Task: estimate the HSE06-D3(BJ)//r2SCAN+rVV10 result for the etch reaction ZrF4(s) + 4 C2H6(g) → Zr(C2H5)4(g) + 4 HF(g) of ZrF₄(s) [C2/c] (remark: only r2SCAN+rVV10 has a lab check's verdict).
Answer: overall reaction energy per atom removed 12.13 eV